Computed values

polar orthorhombic (Pca21) ZrO2 with Gd on 6.25% of the cation sites and compensating vacancies on 1.56% of the O sites ((001) film at +1% biaxial strain, one quasi-random Zr30Gd2O63 cell, uniform polarization reversal with oxygen crossing the cation planes, through Pbcm) was studied in HSE06 on r²SCAN+rVV10 geometries (remark: 4f levels left out), where its computed energy band gap (at the transition state) equals 4.5 eV. Within HSE06 on r²SCAN+rVV10 geometries, wurtzite GaN in which Zn replaces 4.17% of the cations and O replaces 4.17% of the anions (stress-free, one quasi-random Ga46Zn2N46O2 cell, lowest unconstrained path found for polarization reversal in 48 formula units) is found to have a computed energy band gap (at the transition state) of 2.9 eV. t-Hf0.5Zr0.5O2:Pb (P42/nmc) with 3.12% Pb on the cation sublattice and 1.56% charge-compensating V_O on the O sublattice (stress-free, one quasi-random Zr16Hf15PbO63 cell) was studied in HSE06 on r²SCAN+rVV10 geometries (remark: not checked against measurements), where its computed energy band gap (counting any defect levels) equals 4.4 eV. wurtzite AlN in which Mg replaces 4.17% of the cations and O replaces 4.17% of the anions (stress-free, one quasi-random Al46Mg2N46O2 cell) was studied in r²SCAN+rVV10 (remark: the same calculation in HSE06 missed its lab check), where its computed energy band gap (counting any defect levels) equals 4.6 eV. ZrO2 in the tetragonal P42/nmc phase with 12.5% cerium substitution on the cation sublattice (clamped to the polar phase's (111) plane at -2% biaxial strain, in its own lowest orientation, one quasi-random Zr28Ce4O64 cell) was studied in HSE06 on r²SCAN+rVV10 geometries (remark: not checked against measurements), where its computed energy band gap (counting any defect levels) equals 4.2 eV. zincblende AlN with 8.33% Sc cation substitution (stress-free, one quasi-random Al44Sc4N48 cell) was studied in HSE06 on r²SCAN+rVV10 geometries (remark: this method missed its lab check), where its computed energy band gap (counting any defect levels) equals 4.5 eV. a bilayer of α-In2Se3-type Ga2S3 (fourfold side up) on α-In2Se3-type Ga2S3 (fourfold side down) in AbBcA CaBbC stacking (sites lettered from the bottom, anions in capitals) was studied in r²SCAN+rVV10 (remark: not checked against measurements), where its computed energy band gap equals 2.0 eV. wurtzite GaN with B on 8.33% of the cation sites (stress-free, one quasi-random Ga44B4N48 cell) was studied in r²SCAN (remark: the same calculation in HSE06 missed its lab check), where its computed energy band gap (counting any defect levels) equals 2.6 eV. Within DFT-LDA, antipolar o-ZrO2 (Pbca) doped with 3.12 cat.% Nb and with N on 1.56% of the anion sites (stress-free, one quasi-random Zr31NbO63N cell) (remark: not checked against measurements) is found to have a computed energy band gap (counting any defect levels) of 3.1 eV. polar orthorhombic (Pca21) HfO2 with La on 6.25% of the cation sites and F on 3.12% of the anion sites (stress-free, one quasi-random Hf30La2O62F2 cell) was studied in HSE06 on r²SCAN+rVV10 geometries (remark: not checked against measurements), where its computed energy band gap (counting any defect levels) equals 6.0 eV. Within HSE06 on r²SCAN+rVV10 geometries, wurtzite Al0.75Sc0.25N doped with 16.7% La on the cation sites ((0001) film at +1% biaxial strain, one quasi-random Al28Sc12La8N48 cell, uniform polarization reversal through the layered hexagonal structure) is found to have a computed energy band gap (at the transition state) of 2.4 eV. tetragonal (P42/nmc) HfO2 with Si on 6.25% of the cation sites, with the dopants filling adjacent cation planes in turn, normal to the polar phase's b axis (stress-free, Hf30Si2O64 cell) was studied in HSE06 on r²SCAN+rVV10 geometries (remark: not checked against measurements), where its computed energy band gap (counting any defect levels) equals 6.3 eV. Within GGA-PBEsol, t-HfO2:Sc (P42/nmc) with 18.8% Sc on the cation sublattice and 4.69% charge-compensating V_O on the O sublattice (stress-free, one quasi-random Hf26Sc6O61 cell) (remark: not checked against measurements; the tetragonal cell is distorted, and is tetragonal only on average; nearer to cubic than to tetragonal) is found to have a computed energy band gap (counting any defect levels) of 4.2 eV. Within optB88-vdW//rev-vdW-DF2, zirconium tetrafluoride in P2_1/c, No. 14 (remark: on a k-mesh that can miss the band edges) is found to have a computed energy band gap of 5.7 eV. polar o-Hf0.5Zr0.5O2 with 6.25% of the cations replaced by La and 1.56% of the O sites left vacant as compensation ((111) film at -2% biaxial strain, one quasi-random Hf15Zr15La2O63 cell, uniform polarization reversal through the tetragonal structure) was studied in HSE06 on r²SCAN+rVV10 geometries, where its computed energy band gap (at the transition state) equals 5.0 eV. cation-anion co-doped m-ZrO2 (P21/c), Ga on 12.5% of cation sites, F on 6.25% of anion sites (stress-free, one quasi-random Zr28Ga4O60F4 cell) was studied in HSE (remark: not checked against measurements), where its computed energy band gap (counting any defect levels) equals 5.4 eV. Within HSE06 on r²SCAN+rVV10 geometries, wurtzite AlN doped with 50% Y on the cation sites (stress-free, one quasi-random Al24Y24N48 cell, lowest unconstrained path found for polarization reversal in 48 formula units) is found to have a computed energy band gap (at the transition state) of 3.1 eV. Within HSE06 on r²SCAN+rVV10 geometries, 12.5% Ce-substituted polar orthorhombic HfO2 (Pca21) with layer-by-layer dopant filling of adjacent cation planes normal to b (stress-free, Hf28Ce4O64 cell, uniform polarization reversal through the tetragonal structure) is found to have a computed energy band gap (at the transition state) of 4.0 eV. Within r²SCAN+rVV10, Al-doped antipolar orthorhombic Pbca Hf0.5Zr0.5O2 with 6.25% Al on the cation sites and 1.56% charge-compensating O vacancies on the O sites (clamped to the polar phase's (111) plane at -1% biaxial strain, in its own lowest orientation, one quasi-random Hf15Zr15Al2O63 cell) (remark: not checked against measurements) is found to have a computed energy band gap (counting any defect levels) of 4.1 eV. Within HSE06 on r²SCAN+rVV10 geometries, a parallel bilayer of InSe in AbbA BccB stacking (at -2% biaxial strain, sites lettered from the bottom, anions in capitals) (remark: not checked against measurements) is found to have a computed energy band gap of 2.2 eV. wurtzite ZnO with silicon substituted on 4.17% of cation sites and a compensating cation-vacancy concentration of 4.17% of cation sites (stress-free, one quasi-random Zn44Si2O48 cell) was studied in HSE (remark: this method missed its lab check), where its computed energy band gap (counting any defect levels) equals 2.4 eV. wurtzite AlN doped with 16.7% B on the cation sites ((0001) film at 0% biaxial strain, one quasi-random Al40B8N48 cell, lowest unconstrained path found for polarization reversal in 48 formula units) was studied in HSE06 on r²SCAN+rVV10 geometries, where its computed energy band gap (at the transition state) equals 5.4 eV. Within HSE06 on r²SCAN+rVV10 geometries, polar orthorhombic (Pca21) HfO2 with Nb on 6.25% of the cation sites and N on 3.12% of the anion sites (stress-free, one quasi-random Hf30Nb2O62N2 cell, uniform polarization reversal through the tetragonal structure) (remark: the tetragonal structure is distorted) is found to have a computed energy band gap (at the transition state) of 4.8 eV. Within DFT-LDA, a perovskite SrTiO3 supercell of 4 formula units with 1 Ti replaced by Al and 1 H added interstitially (lowest arrangement found, stress-free, space group P1) (remark: not checked against measurements) is found to have a computed energy band gap of 1.7 eV.